DFT results

formula  case  method  remark  saturation coverage (until sites run out or further molecules gain over 0.5 eV less than the first) [molecules per nm²]
bare TiN(100) surface  inhibitor layer of (diethylamino)trimethylsilane (bound by SiMe3(NEt2) → SiC7H18N* + ½ H2), lateral cell area: 1.78 nm²  rev-vdW-DF2//r2SCAN+rVV10  r2SCAN+rVV10 missed its lab check on layers' densities and losses; this layer may not form  1.7
amorphous Al2O3 with 7.2 OH per nm²  inhibitor layer of 1,2-ethanedithiol (bound by ethanedithiol + OH* → C2H5S2* + H2O), 1.11 nm² cell  rev-vdW-DF2//r2SCAN+rVV10  r2SCAN+rVV10 missed its lab check on layers' densities and losses; one patch of a glass that a learned potential made; the full layer is unfavourable at 200 °C and 100 Pa; the slab has a lower form  2.7